First-principles data

Compound & Space group & Theory & Phonon free energy F$_{ph}$(50 K) [meV per atom] & Phonon free energy F$_{ph}$(100 K) [meV per atom] & Phonon free energy F$_{ph}$(200 K) [meV per atom] & Phonon free energy F$_{ph}$(298 K) [meV per atom] & Phonon free energy F$_{ph}$(600 K) [meV per atom] & Phonon free energy F$_{ph}$(1000 K) [meV per atom] \\
\hline
V$_{2}$Ni$_{2}$SrO$_{8}$ & I4$_{1}$cd, #110 & r2SCAN+U & 70 & 69 & 59 & 43 & -43 & -212 \\
LiClO4·H2O & C2/c & r2SCAN & 139 & 137 & 128 & 114 & 41 & -102 \\
Ca2P2O7·2H2O & P-1 & r2SCAN & 141 & 140 & 133 & 121 & 55 & -79 \\
Al$_{2}$Sr$_{3}$Si$_{2}$ & Immm, #71 & r2SCAN & 32 & 29 & 10 & -20 & -153 & -389 \\
Mo$_{2}$DyCsO$_{8}$ & P2/c, #13 & r2SCAN & 66 & 62 & 49 & 27 & -75 & -265 \\
Sr2GeO4 & Ama2 & r2SCAN & 58 & 55 & 41 & 19 & -85 & -280 \\
Sc$_{2}$MgO$_{4}$ & Fd-3m, #227 & r2SCAN & 70 & 70 & 64 & 52 & -22 & -175 \\
MnSrBaS$_{3}$ & Pnma, #62 & r2SCAN+rVV10 & 31 & 27 & 8 & -22 & -157 & -395 \\
Ba(ClO3)2 & Fdd2 & r2SCAN & 72 & 69 & 53 & 29 & -76 & -270 \\
Sr(OH)$_{2}$·H$_{2}$O & Pmc2$_{1}$, #26 & r2SCAN+rVV10 & 180 & 179 & 171 & 159 & 93 & -38 \\
LiTa3O8 & C2/c & r2SCAN & 70 & 68 & 60 & 44 & -40 & -206 \\
scheelite-type VEuO$_{4}$ & - & r2SCAN & 69 & 67 & 58 & 41 & -47 & -218 \\
Zr$_{2}$HfSe$_{6}$ & P-3m1, #164 & r2SCAN+rVV10 & 26 & 22 & 1 & -32 & -176 & -426 \\
Mn$_{15}$O$_{20}$Br$_{6}$ & Fm-3m, #225 & r2SCAN+U & 63 & 61 & 51 & 33 & -58 & -234 \\
AlGa$_{3}$O$_{6}$ & P-1, #2 & r2SCAN & 78 & 77 & 71 & 58 & -14 & -164 \\
GdRbS$_{2}$ & R-3m, #166 & r2SCAN+rVV10 & 28 & 24 & 2 & -30 & -172 & -420 \\
VZrO$_{4}$ & P2/c, #13 & r2SCAN+U & 74 & 73 & 67 & 54 & -20 & -173 \\
ZrCuSiAs-type MnLaAsO & - & r2SCAN & 38 & 35 & 18 & -9 & -132 & -354 \\
Cs5CdNi4F15 & P63/mmc & r2SCAN+U & 39 & 35 & 17 & -10 & -135 & -360 \\
ZnBa$_{2}$Se$_{3}$ & Pnma, #62 & r2SCAN+rVV10 & 20 & 14 & -13 & -51 & -213 & -487 \\
Sc$_{2}$CeRb$_{2}$S$_{6}$ & C2/m, #12 & r2SCAN+rVV10 & 34 & 30 & 12 & -17 & -147 & -379 \\
In$_{2}$La$_{2}$BaO$_{7}$ & P4$_{2}$/mnm, #136 & r2SCAN & 49 & 46 & 32 & 9 & -100 & -303 \\
Ba2WO3F4 & Cc & r2SCAN & 51 & 48 & 33 & 8 & -105 & -312 \\
L21 GaTaNi$_{2}$ & - & r2SCAN & 27 & 22 & 1 & -31 & -174 & -423 \\
GeSb$_{2}$Te$_{4}$ & R3m, #160 & r2SCAN+rVV10 & 16 & 8 & -24 & -67 & -245 & -541 \\
Ca$_{3}$SeS$_{2}$ & P-3m1, #164 & r2SCAN & 34 & 31 & 16 & -11 & -134 & -357 \\
Ta$_{2}$ZnO$_{6}$ & Imm2, #44 & r2SCAN & 66 & 64 & 54 & 37 & -52 & -225 \\
RbCr3O8 & C2/m & r2SCAN+U & 75 & 72 & 61 & 43 & -48 & -221 \\
Na$_{4}$CoTeO$_{6}$ & P2/c & r2SCAN+U & 61 & 59 & 50 & 34 & -55 & -229 \\
pyrite FeS$_{2}$ & Pa-3, #205 & r2SCAN & 61 & 60 & 54 & 40 & -40 & -203 \\
half-Heusler NiZrGe & - & r2SCAN & 36 & 34 & 20 & -5 & -124 & -340 \\
CrVP$_{2}$O$_{8}$F$_{2}$ & P-1, #2 & r2SCAN+U & 89 & 88 & 82 & 69 & -1 & -146 \\